Simulation summary

We ran HSE06-D3(BJ)//r2SCAN+rVV10 on the reaction O-Zr(NMe2)3* + H2S → O-Zr(NMe2)2(SH)* + HNMe2 (co-reactant's ligand exchange; following O-H* + Zr(NMe2)4 → O-Zr(NMe2)3* + HNMe2; the grafted Zr is bonded to one O and one OH of the surface) on α-cristobalite SiO2(101) with 4.9 single silanols per nm² (1.63 nm² cell) (remark: the starting surface has a lower form) and found that its computed band gap of the thin slab before the reaction step (surface states included) is 4.57 eV, its highest occupied level of the slab relative to the vacuum level before the reaction is -5.61 eV, its vacuum-aligned lowest empty level of the slab before the surface reaction is -1.03 eV, its computed E_gap (thin slab, incl. surface states, TS) is 4.52 eV, its computed electronic gap of the thin slab model with its surface states following the reaction and release of any volatile product is 4.84 eV and its energy of the slab's highest occupied state with respect to vacuum after reaction and desorption of any gaseous byproduct is -6.07 eV.
We ran HSE06 ΔSCF on r2SCAN+rVV10 geometries on a C atom (bonded to 3 H and N; C-N 1.45 Å; one of 2 alike) of intact adsorbed Hf(NEtMe)4 on fluorinated monoclinic HfO2(-111), with 18.3 F per nm² (coverage 0.76 per nm²) (remark: not checked against measurements; the surface is metastable, as it has a lower form; a bond of the surface opens) and found that its core-level C 1s binding-energy shift relative to C bonded to 3 H and N in gaseous Hf(NEtMe)4, a mean over 4 such atoms is 1.19 eV.
When Hf on Al's site next to a vacancy of N in wurtzite AlN (P63mc) (charge 0, spin 1, about Cs symmetry, nucleus: Al with 4 N at 1.89 to 1.93 Å, 4.82 Å from the atom with the most spin) is calculated with HSE06 hybrid DFT, the e²qQ/h of ²⁷Al is 3.97 MHz, the EFG asymmetry parameter η is 0.01, the net unpaired spin inside the atomic Voronoi polyhedron is 0.007 electrons, the atomic s spin population ρs (PAW sphere) is 0.001 electrons, the local p-channel spin population (PAW-sphere projection) is 0.002 electrons and the atomic d spin population ρd (PAW sphere) is 0.001 electrons.
We ran ωB97M-V//ωB97X-D3(BJ) on the gas-phase dissociation Pt(MeCp)Me2(NH2)⁻ (rearranged) → PtMe2(NH2)⁻ + MeCp (remark: not checked against measurements) and found that its ΔE of dissociation at 0 K is 1.49 eV.
We ran GGA-PBEsol on the 8-formula-unit SrTiO₃ perovskite supercell with 4 Ca substituted for Sr ((111) epilayer at -2% biaxial strain, single SQS cell of P1 symmetry) (remark: not checked against measurements) and found that its maximum optical phonon frequency at Γ (40-atom cell, LO–TO splitting neglected) is 834 cm^-1.
When the elementary step CH₂CHC* + * → CHCHC* + H* on Ni₂Al₃(10-11) with Al termination is calculated with harmonic transition-state theory on rev-vdW-DF2 (remark: this method missed its lab check on barriers), the log10(kf/s⁻¹) at 200 °C is 3.5, the log10(kf/s⁻¹) at 300 °C is 5.2, the log10(kf/s⁻¹) at 400 °C is 6.4 and the log₁₀(k_−1/s⁻¹), reverse step, per site with θ = 1 for each reacting adsorbate, T = 300 °C is 4.3.
We ran rev-vdW-DF2//r2SCAN+rVV10 on the etch step (*N)2(*NH)SiF + HF(g) + H2O(g) → (*N)(*NH)SiF2 + *NH + H2O(g) (HF breaking the Si-N back bond (to *N), with H2O as the proton's relay) on NH₂/NH-terminated a-Si₃N₄ (4.3 NH₂ nm⁻², 4.3 NH nm⁻²) (reacting Si: initial d(Si-F) = 1.61 Å, d(Si-N) = 1.70, 1.78, 1.82 Å, 1.78 Å bond broken, 1.16 nm² supercell) (remark: r2SCAN+rVV10 missed its lab check on barriers; a lower path may exist; its edge-sharing tetrahedra may be unusually reactive; one patch of a glass that a learned potential made; one site of one small amorphous model; the surface is metastable, as it has a lower form) and found that its activation energy from the adsorbed state is 1.75 eV.
We ran r2SCAN meta-GGA on amorphous SiOₓ (x = 1.5) containing one interstitial Co atom (charge state q = +2, lowest-energy site per supercell, averaged over supercells) (remark: this method missed its lab check; the glass is a bond-switching model) and found that its shortest Co–X distance (X = any atom) is 2.05 Å.
When gaseous Fe(OAc)3⁺ (triplet, cation of: tris(acetato)iron) is calculated with r2SCAN-D4//ωB97X-D3(BJ), the electronic energy of the septet relative to the triplet is 1.10 eV.
When a C atom (in C6H17HfN2O; bonded to 2 H, N and C; one of 2 alike) of the adsorbed product of the step O-Hf(NEtMe)3* + H2O → O-Hf(NEtMe)2(OH)* + HNEtMe (earlier: Hf(NEtMe)4 binds at O-H and loses NEtMe as HNEtMe) on hydroxylated monoclinic ZrO2(-111), with 4.5 bridging OH per nm² (coverage 0.75 per nm²) is calculated with HSE06 ΔSCF on r2SCAN+rVV10 geometries (remark: not checked against measurements; the product may have lower forms), the C 1s chemical shift referenced to the carbon atom bonded to 2 H, N and C in the free tetrakis(ethylmethylamido)hafnium molecule is -0.49 eV.
When an O atom (bonded to 2 In and 1 Ga; to 3 In and 1 Ga without the defect; 2.38 Å from the defect) at an O vacancy (charge +2; the missing O was bonded to 2 In, 1 Ga and 1 Zn; nearest metals In at 2.0 Å, Ga at 2.1 Å, In at 2.6 Å, Zn at 2.8 Å and Zn at 3.2 Å) in a-InGaZnO (In:Ga:Zn = 3:1:2) is calculated with r2SCAN meta-GGA (remark: not checked against measurements; a learned potential made the glass; includes a lasting rearrangement of the glass; without the cell's charged background, about 0.2 eV higher per unit of positive charge; with the core hole its sign may differ), the initial-state oxygen 1s core-electron binding energy minus its mean value in the film without defects is 0.29 eV and the O 1s binding energy shift in the initial-state approximation, relative to the same atom without the defect is 0.33 eV.
We ran ωB97X-D3(BJ) on the abstraction InF₃(g) + GeH₃(g) → InF₂(g) + GeH₃F(g) and found that its length of the reacting In–F bond in the first reactant is 1.92 Å, its Mayer bond order of the first reactant's reacting indium–fluorine bond is 0.91 and its q(In) (Hirshfeld, reactant 1) is 0.99 e.
When an O atom (bonded to 1 In and 2 Ga; 3.47 Å from the defect) at an O vacancy holding two H (charge 0; as two H on metals; the missing O was bonded to 1 In, 1 Ga and 1 Zn; nearest metals Zn at 1.8 Å, Ga at 2.1 Å, In at 2.6 Å, Ga at 3.1 Å and Ga at 3.2 Å) in a-InGaZnO (In:Ga:Zn = 1:2:1) is calculated with HSE06 on r2SCAN geometries (remark: such values missed their lab check; a learned potential made the glass), the ¹⁷O C_Q is 5.19 MHz.
When SiH4 adsorbed on Mo(321) precovered with 10.8 F per nm² (1.11 nm² cell) is calculated with rev-vdW-DF2 (remark: the layer rearranges into a higher form than its reference, and a lower one may exist; an adsorbed state may be short-lived; it may split as it lands), the shortest interfacial Si–Mo bond, adsorbate Si to surface Mo is 2.50 Å, the shortest interfacial H–Mo bond, adsorbate H to surface Mo is 1.82 Å and the length of the longest Si-H bond within the adsorbed species is 1.76 Å.
When the etch step *Sn + *OH + HF(g) + HF(g) → *Sn-F + HF(g) + H2O(g) (HF turning OH into H2O, with a second HF as the proton's relay) on hydroxylated rutile SnO2(110), with 4.7 terminal OH and 4.7 bridging OH per nm² (1.29 nm² cell) is calculated with RPBE//r2SCAN+rVV10 (remark: not checked against measurements; sensitive to the slab's thickness), the activation energy from the adsorbed state is 1.10 eV, the transition-state energy relative to the separated reactants is 0.47 eV, the reverse activation barrier with respect to the adsorbed final state is 1.30 eV and the overall energy barrier (largest increase from any state to a subsequent one, including desorption) is 1.10 eV.
We ran LAK with a full core hole on r2SCAN geometries on an O atom (neighbours Ga at 1.90 Å (which has 4 O), Ga at 1.93 Å (5 O), Zn at 2.05 Å (6 O), Zn at 2.12 Å (4 O)) in amorphous Ga-Zn oxide (Ga:Zn = 2:1) (defect-free, quenched sample 1, 1 eV broadening, energy scale calibrated to ZnO's measured peak) (remark: such values missed their lab check; a learned potential made the glass) and found that its rising-edge energy at 0.25 Mb in the O K-edge absorption spectrum is 532.77 eV, its center of mass of the O K-edge XAS spectrum between 528 and 548 eV is 538.85 eV, its photon energy of the 1st of 4 absorption maxima at the oxygen K edge is 534.7 eV, its energy of the 2nd of 4 peaks in the O K-edge XANES is 537.0 eV, its O K-edge XANES peak position (peak 3 of 4) is 539.3 eV and its position of the 4th of 4 absorption peaks at the O K edge is 542.1 eV.
When a surface Ga atom (bonded to 5 O; 1.7 Å below the adsorbate-free surface's top heavy atom) beside reacted HCl (split into Cl (on Ga) and H (on O)) on beta-Ga₂O₃ (010) (clean surface) (adsorbate coverage of 0.73 per nm²) is calculated with HSE06 ΔSCF on r2SCAN+rVV10 geometries (remark: its lab check passed, but had no case like this; the surface is metastable, as it has a lower form; its calibration, in a metal, may not carry over; other products may be lower), the Ga 2p3/2 BE (vs. E_vac of the adsorbate-free surface, one-point calibration to experiment) is 1123.30 eV.
We ran LAK with a full core hole on r2SCAN geometries on an O atom (neighbours Ga at 1.89 Å (which has 4 O), Ga at 1.89 Å (4 O), Zn at 2.09 Å (5 O), Zn at 2.16 Å (4 O)) in amorphous GaZnO_x (Ga/Zn = 1/1) (quenched, defect-free, sample ID 5, 1 eV broadening applied, energy calibrant: measured ZnO peak) (remark: not checked against measurements; a learned potential made the glass) and found that its O K-edge absorption intensity at the top of peak 1 of 2 (as a cross section) is 1.60 Mb and its oxygen K-edge photoabsorption cross section at peak 2 of 2 is 0.44 Mb.
We ran rev-vdW-DF2 on Mo(CO)₆* splitting into Mo(CO)₅* and CO* on the (112) facet of tetragonal MoSi₂, Si-terminated, with 4.8 H per nm² preadsorbed (1.65 nm² of surface per periodic cell) (remark: this method missed its lab check on clean surfaces' barriers; any barrier to entering the layer is left out) and found that its transition-state energy relative to the gas-phase reactant is 0.20 eV.
We ran r2SCAN+rVV10 on antipolar orthorhombic (Pbca) Hf0.25Zr0.75O2 with Sc on 12.5% of the cation sites and compensating vacancies on 3.12% of the O sites (stress-free, one quasi-random Zr21Hf7Sc4O62 cell) and found that its cell volume normalised by the number of cation sites is 33.45 Å^3.
When the reaction In(CH3)3(g) → In(CH3)2* + CH3* (dissociative adsorption) at the two atoms of one dimer (bare As and bare As) on clean GaAs(001)-c(4×4)β (the dimer is the middle one of its block, 1.28 nm² cell) is calculated with transition-state theory on rev-vdW-DF2//r2SCAN+rVV10 (remark: r2SCAN+rVV10 missed its lab check on barriers), the common logarithm of the barrier-crossing frequency per free site, in s⁻¹, from the gas at 1 Torr and 400 °C is -5.4, the common logarithm of the barrier-crossing frequency per free site, in s⁻¹, from the gas at 1 Torr and 550 °C is -4.4, the common logarithm of the barrier-crossing frequency per free site, in s⁻¹, from the gas at 1 Torr and 700 °C is -3.7, the lg(k/s⁻¹), adsorbed state → TS, at 400 °C is 3.1, the lg(k/s⁻¹), adsorbed state → TS, at 550 °C is 4.7 and the lg(k/s⁻¹), adsorbed state → TS, at 700 °C is 5.8.
When gaseous In(py)Br3 (from the crystal with space group Pbca, 8 formula units per primitive cell) is calculated with rev-vdW-DF2, the lowest harmonic vibrational frequency is 13 cm^-1.
We ran LAK + Landauer transport on Ru substituting for Si at the (101) twin boundary in C54 TiSi₂ (1.24 solute atoms per nm², with a the shortest axis and c the longest) (remark: the same calculation in r2SCAN missed its lab check on pure metals' clean boundaries; may not be converged) and found that its increase in resistance-area product over the clean boundary is 0.337 fΩ m², its RA is 1.30 fΩ m², its average probability of electron reflection is 45.7 % and its ballistic Landauer conductance per unit area is 0.3512 ×10¹⁵ S/m².
We ran r2SCAN meta-GGA on an O atom (bonded to 2 Ga and 1 Zn; 3.06 Å from the defect) at interstitial H (charge -1; as H on metal; nearest metals Zn at 1.7 Å, Zn at 1.9 Å, Zn at 2.0 Å, Zn at 3.1 Å and Zn at 3.4 Å) in a-InGaZnO (In:Ga:Zn = 1:3:6) (remark: not checked against measurements; a learned potential made the glass; usually not the lowest form at this charge; includes a lasting rearrangement of the glass; without the cell's charged background, about 0.2 eV higher per unit of positive charge; with the core hole its sign may differ) and found that its initial-state oxygen 1s core-electron binding energy minus its mean value in the film without defects is -0.10 eV and its O 1s binding energy shift in the initial-state approximation, relative to the same atom without the defect is -0.09 eV.
When H transfer from adsorbed CH₃OH to the surface, leaving adsorbed CH₂OH, on Ir(211) already bearing 1.6 MeCp ligands per square nanometer (1.82 nm² of surface per periodic cell) is calculated with RPBE//rev-vdW-DF2 (remark: any barrier to entering the layer is left out), the transition-state energy relative to the gas-phase reactant is 0.58 eV.
We ran HSE06 hybrid DFT on vanadium (V, which isn't a vacancy) on Pb's site in Pb2ZrTiO6 (R3m) (on the 3a site with 9 O neighbours at a mean 2.77 Å) and found that its distance between V and its nearest neighbor O in the -1 charge state is 2.00 Å, its V displacement from the ideal lattice site, charge state -1 is 0.75 Å, its distance between V and its nearest neighbor O in the -3 charge state is 2.10 Å and its V displacement from the ideal lattice site, charge state -3 is 1.41 Å.
When Al on Si's site next to Ti on Hf's site in HfSiO4 (I41/amd) (charge 0, spin 1/2, about Cs symmetry, nucleus: O with 1 Si at 1.63 Å and 2 Hf at 2.11 to 2.29 Å, 2.85 Å from the atom with the most spin, mean of 2 alike) is calculated with HSE06 hybrid DFT, the smallest-magnitude principal value of the ¹⁷O hyperfine tensor is 0.38 MHz, the principal component of A(¹⁷O) with the second-largest magnitude is 0.47 MHz, the ¹⁷O HFC principal value Aii (greatest in magnitude) is -10.5 MHz and the core-polarization contribution to the ¹⁷O isotropic hyperfine coupling constant is 2.77 MHz.
We ran r2SCAN meta-GGA on Ni(B) in cubic BAs (defect charge of +1) (remark: rough, as its electronic state depends on the k-points) and found that its on-site spring constant k_min of nickel in the most compliant direction is 13.1 eV/Å², its on-site force constant of Ni along the intermediate principal axis is 13.2 eV/Å² and its on-site force constant of Ni along the stiffest direction is 22.1 eV/Å².
We ran GGA-PBEsol on the band of the umbrella of CH3 bonded to Si (one mode per cell) at the reacting site after the step SiH3CH3(g) → SiH3* + CH3* (at two bonded surface atoms (bare Si and bare Si)) on H-terminated Si(110) (apart from the reaction site) (cell covering 1.3 square nanometres) (remark: not checked against measurements; the product may have lower forms) and found that its infrared intensity I⊥ (per cell, field perpendicular to the surface plane) is 5.7 km/mol.
When an O atom (bonded to 3 In and 1 Zn; 3.22 Å from the defect) at interstitial H (charge +1; as a hydroxyl; nearest metals Ga at 2.5 Å, In at 2.7 Å, Ga at 2.9 Å, In at 3.1 Å and Zn at 3.1 Å) in amorphous InGaZnO4 (cooled at 3 K/ps) is calculated with HSE06 on r2SCAN geometries (remark: such values missed their lab check; a learned potential made the glass), the ¹⁷O C_Q is -1.64 MHz.
When a surface Ti atom (bonded to 5 N, and to N of the adsorbate; 0.1 Å below the adsorbate-free surface's top heavy atom) beside intact adsorbed HNEtMe on clean (100) surface of TiN (adsorbate coverage of 0.86 per nm²) is calculated with r2SCAN ΔSCF on r2SCAN+rVV10 geometries (remark: its lab check passed, but had no case like this; its calibration, in a metal, may not carry over), the EB(Ti 2p3/2) (EF = 0, calibrated to one experimental line) is 454.89 eV.
When zinc diffusion via vacancies in Ta₂C (P-3m1) (substitutional on the Ta site, paired with V_Ta) is calculated with r2SCAN meta-GGA, the m_Zn at the TS is 0 Bohr magnetons, the V_rel (saddle point) is -4.5 Å^3, the d_min(Zn-C) at the TS is 2.19 Å and the d_min(Zn-Ta) at the TS is 2.76 Å.